Calculated properties

Task: estimate the HISS result for an O vacancy near the interface of HfO2/SiO2 on Si(001) (0.4 Å into the amorphous SiO2 from interface 3, the second interface of SiO2 with HfO2, at a site bonded to 2 Hf + 1 Si) (remark: one site in one model; one charge is only metastable; not converged with the cell's size; the same calculation in HSE06 missed its lab check).
Answer: +2/0 CTL with respect to the VBM of Si -0.05 eV

Task: estimate the HISS result for B on Si's site with added H near the interface of SiO2 on Si(001) (model 3) (7.7 Å into the Si from interface 1) (remark: one site in one model; one charge is only metastable; the passivant doesn't stay bonded at the defect; its depth differs with its charge; the same calculation in HSE06 missed its lab check).
Answer: -1/-2 CTL with respect to the VBM of Si 1.87 eV

Q: What does hybrid DFT (HSE06) give for the near-interfacial P_Si defect with H incorporated in HfO$_{2}$-on-Si(001) (8.5 Å into the silicon from its upper (001) interface with HfO$_{2}$ (interface 1)) (remark: one site in one model; a metastable level; the passivant doesn't stay bonded at the defect; this method missed its lab check)?
A: The +2/+1 CTL with respect to the VBM of Si is 0.36 eV and the +1/0 CTL with respect to the VBM of Si is 0.15 eV.

Q: What does HISS give for interstitial H in the Si$_{3}$N$_{4}$/Si(111) interface region (z = 0.9 Å into a-Si$_{3}$N$_{4}$ (z = 0 at interface 1), nearest bonded atoms 1 N at q = +1 and 1 N at q = -1) (remark: one site in one model; a metastable level in HSE06; the H stays a proton, with its electrons on the stack's own atoms; the same calculation in HSE06 missed its lab check)?
A: The 0/-1 CTL with respect to the VBM of Si is 1.25 eV.

Task: estimate the DFT (r2SCAN) result for a Si vacancy near the interface of Si2N2O on Si(001) (5.0 Å into the Si from interface 2, at a site bonded to 4 Si) (remark: one site in one model; one charge is only metastable; a nearby site is lower; a lower state of another sort isn't counted; its rebonding leaves an atom further out short of a bond; not converged with the cell's size; the same calculation in HSE06 missed its lab check).
Answer: +2/+1 CTL with respect to the VBM of Si -0.25 eV and +1/0 CTL with respect to the VBM of Si -0.21 eV